DFT (r2SCAN) gives monoclinic GeLi2PbS2SeTe in Cm (remark: doubtful: the cell and its end members may not have kept one structure) an E_mix (ref. Li2PbGeS3Se and Li2PbGeTe3Se, both Cm) of 18.44 meV/atom.